Computed values

With r2SCAN+rVV10, we obtain for C6H10S (C2/c) an average net Bader charge per C atom of -0.08 e, an average net Bader charge per H atom of 0.05 e and an average net Bader charge per S atom of -0.03 e.
Calculations on KTlGa2Cl8 (potassium thallium gallium chloride) (R-3) with r2SCAN+rVV10 yield an average net Bader charge per K atom of 0.88 e, an average net Bader charge per Tl atom of 0.82 e, an average net Bader charge per Ga atom of 1.65 e and an average net Bader charge per Cl atom of -0.63 e.
With r²SCAN, we obtain for Cu3RhO6 (copper rhodium oxide) (R3) an average net Bader charge per Cu atom of 1.39 e, an average net Bader charge per Rh atom of 1.59 e and an average net Bader charge per O atom of -0.96 e.
Calculations on the Ni-In compound Ni2In9 (P2/m) with r²SCAN yield an average net Bader charge per Ni atom of -0.44 e and an average net Bader charge per In atom of 0.10 e.
With r²SCAN, we obtain for PdTi2S4 (palladium titanium sulfide) (C2/m) an average net Bader charge per Pd atom of 0.38 e, an average net Bader charge per Ti atom of 1.76 e and an average net Bader charge per S atom of -0.98 e.
Calculations on SrSn2Ge2 (strontium tin germanide) (P-3m1) with r²SCAN yield an average net Bader charge per Sr atom of 1.41 e, an average net Bader charge per Sn atom of 0.10 e and an average net Bader charge per Ge atom of -0.81 e.
With r²SCAN, we obtain for Y2CuSi3 (yttrium copper silicide) (Imm2) an average net Bader charge per Y atom of 1.66 e, an average net Bader charge per Cu atom of -0.83 e and an average net Bader charge per Si atom of -0.83 e.
Calculations on LaErS3 (P21/m) with r²SCAN yield an average net Bader charge per La atom of 1.93 e, an average net Bader charge per Er atom of 1.97 e and an average net Bader charge per S atom of -1.30 e.